First-principles data

With r2SCAN molecular dynamics, we obtain for one impact of a neutral 50 eV Ar atom on β-Si3N4(0001) with 6.0 NH2 and 6.0 NH per nm², after 6.0 exchanges per nm² of NH2 for Cl (incident along the normal, aimed at a point 0.1 Å from the highest Si atom, on a line that passes 1.00 Å from Cl 1.7 Å above the top and 0.10 Å from Si 0.1 Å below the top, slab at 0 K, depths below the host's highest atom, negative above it) (remark: one trajectory, not a mean) a PE gain (t = 32.1 fs) of 13.48 eV, a PE gain (t = 72.7 fs) of 28.57 eV, a PE gain (t = 125.9 fs) of 21.29 eV, a PE gain (t = 191.3 fs) of 19.41 eV, a PE gain (t = 238.8 fs) of 16.46 eV and a PE gain (t = 279.9 fs) of 16.91 eV.

With r2SCAN molecular dynamics, we obtain for the recoil ejection of GaCl from the surface of rearranged form of bare β-Ga2O3(010), then modified (O replaced by 2 Cl: 0.7 per nm²) (10.31 eV recoil along the outward surface normal applied to GaCl as a unit, bridging ligands included, 3 Ga-O and 1 Cl-Ga surface bonds, Ga 0.93 Å beneath the topmost atom, 1.37 nm² supercell, T = 0 K, single MD trajectory) a PE gain (t = 148.15 fs) of 7.15 eV and a PE gain (t = 193.15 fs) of 7.15 eV.

With r2SCAN molecular dynamics, we obtain for one impact of a neutral 25 eV Kr atom on bare Si(100), with buckled dimers (p(2×2)) (incident along the normal, aimed at a point 0.1 Å from the highest Si atom, on a line that passes 0.10 Å from Si at the top and 1.82 Å from Si 1.4 Å below the top, slab at 0 K, depths below the host's highest atom, negative above it) (remark: one trajectory, not a mean) a PE gain (t = 610.3 fs) of 8.34 eV.

Calculations on the recoil ejection of Cl from the surface of initially clean Al(111) with 14.5 Cl atoms added per nm² (single trajectory, topmost Cl bonded to 1 surface Al atom and given 4.307 eV of kinetic energy along the outward normal, 0.83 nm² supercell, T = 0 K) with r2SCAN molecular dynamics yield a PE gain (t = 254.03 fs) of 2.48 eV and a PE gain (t = 347.09 fs) of 2.56 eV.

With r2SCAN molecular dynamics, we obtain for the recoil ejection of Si(OH) from the surface of Si0.5Ge0.5(100) terminated with OH on the Si and H on the Ge of every mixed Si–Ge dimer, in an alternating arrangement along the row (8.413 eV recoil along the outward surface normal applied to Si(OH) as a unit, 2 Si-Si and 1 Si-Ge surface bonds, Si 2.18 Å beneath the topmost atom, 1.22 nm² supercell, T = 0 K, single MD trajectory) a PE gain (t = 103.29 fs) of 6.32 eV and a PE gain (t = 130.29 fs) of 6.42 eV.

With r2SCAN molecular dynamics, we obtain for one impact of a neutral 50 eV Ar atom on freestanding graphene (normal incidence, impact parameters 0.76 and 0.86 Å to two top-layer C atoms, slab at 0 K, depth measured from the topmost host atom, positive inward) (remark: one trajectory, not a mean) a PE gain (t = 0.8 fs) of -0.03 eV, a PE gain (t = 5 fs) of 0.29 eV, a PE gain (t = 9.2 fs) of 2.87 eV, a PE gain (t = 13.7 fs) of 12.52 eV, a PE gain (t = 18 fs) of 22.36 eV and a PE gain (t = 19.3 fs) of 23.64 eV.

With r2SCAN molecular dynamics, we obtain for one impact of a neutral 50 eV Ar atom on chlorinated monoclinic HfO2(-111), with 2.3 terminal Cl and 6.9 bridging Cl per nm² (incident along the normal, on a line that passes 0.48 Å from Cl 1.1 Å above the top and 1.72 Å from Hf 0.6 Å below the top, slab at 0 K, depths below the host's highest atom, negative above it) (remark: one trajectory, not a mean) a PE gain (t = 366.5 fs) of 19.13 eV.

With r2SCAN molecular dynamics, we obtain for the recoil ejection of Cl from the surface of initially bare TiN(111), ending in Ti, then modified (N replaced by 3 Cl: 1.1 per nm²) (T = 0 K, cell area A = 0.93 nm², E_recoil = 5.44 eV, outward and ⊥ surface, outermost Cl bound to 3 substrate Ti atoms, single trajectory) a PE gain (t = 9.78 fs) of 0.74 eV, a PE gain (t = 21.14 fs) of 1.93 eV, a PE gain (t = 34.5 fs) of 2.92 eV, a PE gain (t = 47.62 fs) of 3.57 eV, a PE gain (t = 64.46 fs) of 4.10 eV and a PE gain (t = 86.91 fs) of 4.40 eV.

Calculations on one impact of a neutral 50 eV Ar atom on GaN(0001), with three Cl for every four top Ga atoms (incident along the normal, on a line that passes 1.65 Å from Cl 1.8 Å above the top and 1.91 Å from Cl 1.8 Å above the top, slab at 0 K, depths below the host's highest atom, negative above it) with r2SCAN molecular dynamics (remark: the total energy wasn't well conserved; one trajectory, not a mean) yield a PE gain (t = 29.9 fs) of 25.14 eV, a PE gain (t = 56.2 fs) of 23.18 eV, a PE gain (t = 101.9 fs) of 31.88 eV, a PE gain (t = 166.7 fs) of 28.51 eV, a PE gain (t = 206 fs) of 20.20 eV and a PE gain (t = 247.5 fs) of 20.12 eV.

With r2SCAN molecular dynamics, we obtain for one impact of a neutral 25 eV F atom on free monolayer of h-BN (incident along the normal, aimed at a point 0.1 Å from the highest B atom, on a line that passes 0.10 Å from B at the top and 1.38 Å from N at the top, slab at 0 K, depths below the host's highest atom, negative above it) (remark: one trajectory, not a mean) a PE gain (t = 0.6 fs) of -0.42 eV, a PE gain (t = 4.5 fs) of -0.54 eV, a PE gain (t = 8.4 fs) of -0.49 eV, a PE gain (t = 12.3 fs) of 3.79 eV, a PE gain (t = 14.7 fs) of 14.06 eV and a PE gain (t = 28.1 fs) of 11.33 eV.

Calculations on the recoil ejection of AsCl from the surface of (110) surface of GaAs, initially bare, with 1.5 chlorine atoms added per square nanometer (single trajectory, recoil energy 6.19 eV, whole AsCl group kicked along the outward surface normal, 3 As–Ga bonds to the surface, group's As atom 1.99 Å below the topmost atom, 1.35 nm² cell, 0 K) with r2SCAN molecular dynamics yield a PE gain (t = 16.25 fs) of 0.63 eV, a PE gain (t = 33.61 fs) of 1.74 eV, a PE gain (t = 52.86 fs) of 2.69 eV, a PE gain (t = 76.21 fs) of 3.48 eV, a PE gain (t = 107.47 fs) of 4.16 eV and a PE gain (t = 147.66 fs) of 4.42 eV.

Calculations on the recoil ejection of O from the surface of rearranged form of bare monoclinic ZrO2(001) (kick along the outward normal to the O atom, which has 2 O-Zr bonds to the surface and is outermost, 1.07 nm² cell at 0 K, one trajectory after a recoil of 10.22 eV) with r2SCAN molecular dynamics yield a PE gain (t = 4.99 fs) of 1.73 eV, a PE gain (t = 10.82 fs) of 4.81 eV, a PE gain (t = 16.99 fs) of 6.60 eV, a PE gain (t = 26.04 fs) of 7.73 eV, a PE gain (t = 37.22 fs) of 8.50 eV and a PE gain (t = 50.97 fs) of 9.00 eV.